Simulation summary

| compound | symmetry | system | method | remark | isotropic ¹¹⁵In hyperfine coupling a [MHz] | axial ¹¹⁵In hyperfine coupling b (A∥ = a + 2b) [MHz] |
|---|---|---|---|---|---|---|
| bixbyite indium(III) oxide | - | aluminum dopant on an indium site, charge +1, spin 1/2, on the In site with 6 O at a mean 2.19 Å, about C2 symmetry, nucleus: In with 6 O at 2.13 to 2.25 Å, 4.21 Å from the atom with the most spin, mean of 2 alike | r2SCAN on HSE06 geometries | the isotropic part lacks core polarization | -10.4 | 0.34 |
| InGaZnO4 | P2/m | vacancy of Ga, Ga and Zn ordered in rows, charge 0, spin 1/2, about C1 symmetry, nucleus: In with 6 O at 2.12 to 2.34 Å, 2.34 Å from the atom with the most spin | DD-PBE0 on HSE06 geometries | the state is in doubt; the isotropic part lacks core polarization | -38.3 | 8.80 |